Co3CuN (space group Pm-3m), (210) surface by r²SCAN → E_surf 2.0 J/m^2
(001) CsRu₂P₂ surface (space group I4/mmm) by r²SCAN → E_surf 0.3 J/m^2
(101̄4) MgMnTi₂O₆ surface (space group R3) by r2SCAN+U → E_surf 1.1 J/m^2
NaMnInF6 (space group P42nm), (110) surface by r2SCAN+U → E_surf 0.5 J/m^2
HgZn2AsI3 (space group Pmm2), (001) surface by r2SCAN+rVV10 (remark: may be polar) → E_surf 0.3 J/m^2
(212) LiInPb₂ surface (space group P4/mmm) by r²SCAN → E_surf 0.4 J/m^2
(011̄2) CaZnO₂ surface (space group P3m1) by r²SCAN → E_surf 1.0 J/m^2
(100) Lu₃HfPt₄Sn₄ surface (space group P4̄3m) by r²SCAN → E_surf 1.4 J/m^2
TaPdPt2 (space group I4/mmm), (112) surface by r²SCAN → E_surf 2.1 J/m^2
(110) W₂MoB₆ surface (space group Cmcm) by r²SCAN → E_surf 3.4 J/m^2
VMnCoGa (space group F-43m), (111) surface by r²SCAN → E_surf 2.0 J/m^2
(103) Zr₃SiO₈ surface (space group I4̄2m) by r²SCAN → E_surf 1.5 J/m^2
AuAlS2 (space group I-42d), (101) surface by r²SCAN → E_surf 0.2 J/m^2
(001) K₄Tl₈La₄SeS₁₁ surface (space group Pm) by r2SCAN+rVV10 → E_surf 0.2 J/m^2
(011̄3) Cs₂TlIBr₂ surface (space group P3̄m1) by r²SCAN → E_surf 0.1 J/m^2
Ni3W4S8Br6 (space group P312), (0001) surface by r2SCAN+rVV10 → E_surf 0.1 J/m^2